Simulation summary

beryllium-doped Hf0.5Zr0.5O2 in the polar Pca2_1 phase, Be on 3.12% of cation sites with compensating V_O on 1.56% of O sites, (001) film with εxx = εyy = 0% in the film plane, one Zr16Hf15BeO63 SQS supercell, homogeneous reversal, former spacer layers carrying the polarization afterwards and former polar layers acting as spacers by GGA-PBEsol (remark: not checked against measurements) → energy of the polarization-reversed state with respect to the starting state, for a fixed dopant arrangement 5.4 meV per formula unit, spontaneous polarization Ps (half the switched charge along c) 47.9 μC cm⁻²
polar orthorhombic (Pca21) Hf0.5Zr0.5O2 with Sn on 6.25% of the cation sites, (111) film at 0% biaxial strain, one quasi-random Hf15Zr15Sn2O64 cell, uniform polarization reversal with the polar and spacer layers swapping roles by r²SCAN (remark: not checked against measurements) → energy of the polarization-reversed state with respect to the starting state, for a fixed dopant arrangement 0.1 meV per formula unit, spontaneous polarization Ps (half the switched charge along c) 49.5 μC cm⁻²